Calculations on In5AlP6 (space group Immm) with TPSS yield a density of states within about 0.4 eV of the Fermi level of 0.407 states/eV per atom. Calculations on hafnium niobium sulfide (Hf₃Nb₂S₁₀) (space group No. 139) with DFT-PBEsol yield a density of states within about 0.4 eV of the Fermi level of 0.677 states/eV per atom. With optB88-vdW, we obtain for zirconium niobium titanium silicide (Zr₃NbTi₄Si₈) (space group No. 25) (biaxial ε_∥ = +2.4%, (010) plane) a density of states within about 0.4 eV of the Fermi level of 0.572 states/eV per atom. Calculations on C₂Si₇Sn₃ (space group No. 156) with DFT-PBE yield a density of states within about 0.4 eV of the Fermi level of 0.214 states/eV per atom. With SCAN, we obtain for barium strontium niobium oxide (BaSr₂Nb₃O₉) (space group No. 123) (biaxial ε_∥ = +1.6%, (110) plane) a density of states within about 0.4 eV of the Fermi level of 0.249 states/eV per atom. With r2SCAN+rVV10, we obtain for CoWP (space group Pnma) (+3% shear strain between [100] and [010]) (remark: doubtful: the average over energy may be far from the value at the Fermi level itself, and can even change the other way) a density of states within about 0.4 eV of the Fermi level of 0.587 states/eV per atom. With WC, we obtain for the Fe-Co-Pt-Ni compound Fe₂Co₃PtNi₆ (space group No. 6) (biaxial ε_∥ = +2%, (010) plane) a density of states within about 0.4 eV of the Fermi level of 1.040 states/eV per atom, a spin polarisation near the Fermi level of -57.39 % and a largest spin moment on one atom of 2.788 μB. Calculations on hafnium tantalum carbide (HfTa₂C₃) (space group No. 164) with WC+SOC yield a density of states within about 0.4 eV of the Fermi level of 0.291 states/eV per atom.